Simulation summary

At the r2SCAN+D3(BJ) level, the (100) face of InAl2Sb3 [Imm2, No. 44] (8.9 Å film) (remark: doubtful: it includes the strain energy of another functional's geometry) shows a surface energy per unit area of 0.68 J/m2.

According to DFT (PBE), the (11-20) surface of ScAlN2 [P3m1] (10.0 Å film) has an E_vac − E_VBM of 4.26 eV.

According to r2SCAN+rVV10, a (0001) thin film of Ag2In3 (about 12 Å thick, with Sn for the outermost In) has a computed energy band gap of 0.00 eV.

According to hybrid DFT (HSE06), the (110) face of YScN2 [P4/mmm, No. 123] (21.3 Å film) has an E_vac − E_VBM of 3.77 eV.

At the DFT (PBEsol) level, V_Hf⁰ in ZrHfO4 [I-4m2, No. 119] (30-atom cell) shows a mean outward NN displacement Δr around the defect of 0.197 Å and a maximum host-atom displacement of 0.228 Å.

According to MS2, Zn_Cd⁰ (site 2 of 2) in Cd2Zn3S4Se [Cm, No. 8] (30-atom cell, from the pure elements) (remark: doubtful: it includes the strain energy of another functional's geometry) has an E_form of -0.24 eV.

At the DFT (PBEsol) level, the (11-20) face of Mg3P2 [P-3m1, No. 164] (6.2 Å film) shows a conduction band minimum below the vacuum level of 3.99 eV.

According to rev-vdW-DF2, the (100) face of LaRuSi3 [I4mm, No. 107] (6.4 Å film) has a WF of 4.21 eV.